Computed values

DFT (LDA) run on CuAu-ordered InGaP2 (P-4m2) finished: volume = 22.0 Å3/atom